{"formula": "Bi₂Se₃O₁₀", "sg": "No. 15", "case": "As_O (site 4 of 5), 1-in-20 replacement", "xc": "MACE-MPA-0 (machine-learned potential)", "substitution energy [eV]": 3.29}
{"formula": "Fr₂Te₃(110) surface", "sg": "No. 36", "case": "20.8 Å thick layer", "xc": "rMS-RPBEl", "remark": "doubtful: it includes the strain energy of another functional's geometry", "surface energy [J/m2]": 0.05}
{"formula": "CuAl2-type dichromium boride", "case": "Mo_Cr, 1-in-16 replacement", "xc": "vdW-DF2", "density of states within about 0.4 eV of the Fermi level [states/eV per atom]": 0.898}
{"formula": "Ge₂Si₃C₃", "sg": "No. 6", "case": "In_Ge (site 2 of 2), 1-in-8 replacement", "xc": "PBEsol", "substitution energy [eV]": 0.07}
{"formula": "AlWNb₆", "sg": "No. 200", "case": "Nb_W×, 32-atom simulation cell", "xc": "PBEsol", "density of states within about 0.4 eV of the Fermi level [states/eV per atom]": 0.858}
{"formula": "Sr3NiPbO6", "sg": "R-3c", "xc": "PBEsol+DMFT", "largest lasting moment of a d shell in the paramagnet [μB]": 1.864, "largest instantaneous moment of a d shell [μB]": 1.904}
{"formula": "TiSiC2", "sg": "R3m", "xc": "PET-MAD-S 1.6+D3(BJ) (machine-learned potential)", "lowest optical phonon at the zone centre (negative if imaginary) [cm⁻¹]": 114.6}
{"formula": "La₂BaS₄", "sg": "No. 122", "case": "Sb_S, 1-in-16 replacement", "xc": "HISS", "remark": "doubtful", "computed widest gap near the Fermi level [eV]": 0.865}